First-principles data

According to B3LYP-D4/C-PCM, the reaction intermediate for cleavage of the Ga–O bond in Ga(OH)₂(H₂O)-OGa(OH)₂(H₂O) (Ga₂O₃ cluster model) by NH₃ in aqueous solution (3 further explicit waters, etchant at 1 mol/L, a path on which the metal first binds the new group; at this point: with the bond whole and a new group other than water on the metal) has an angle subtended at the central atom by the added group and the leaving group of 89 °.